At the r2SCAN+rVV10, averaged at 300 K level, rhombohedral RbNbS2 (R3m) shows a direction-averaged hole mass of 0.51 mₑ. At the a calculation of effective masses (r2SCAN on HSE06's structure, without spin-orbit coupling) level, Cs3TlF4 (Pm-3m) shows a direction-averaged hole mass of 0.93 mₑ, a DOS effective mass of electrons m_de of 1.99 mₑ, a smallest principal value of the conduction-band effective mass tensor of 0.79 mₑ, a heaviest principal electron mass of 0.79 mₑ, a vertical energy gap from the conduction band edge to the next band up of 0.90 eV and a hole density-of-states effective mass of 0.90 mₑ. According to a calculation of effective masses (r2SCAN on HSE06's structure, without spin-orbit coupling), inverse spinel Mg2SnO4 (Imma) has a direction-averaged hole mass of 3.25 mₑ, a DOS effective mass of electrons m_de of 0.33 mₑ, a smallest principal value of the conduction-band effective mass tensor of 0.32 mₑ, a heaviest principal electron mass of 0.36 mₑ, a vertical energy gap from the conduction band edge to the next band up of 2.47 eV and a hole density-of-states effective mass of 16.62 mₑ. At the a calculation of effective masses (r2SCAN on HSE06's structure, without spin-orbit coupling) level, ilmenite-type ZnSiO3 (R-3) shows a direction-averaged hole mass of 3.37 mₑ, a DOS effective mass of electrons m_de of 0.37 mₑ, a smallest principal value of the conduction-band effective mass tensor of 0.32 mₑ, a heaviest principal electron mass of 0.41 mₑ, a vertical energy gap from the conduction band edge to the next band up of 3.27 eV and a hole density-of-states effective mass of 12.93 mₑ.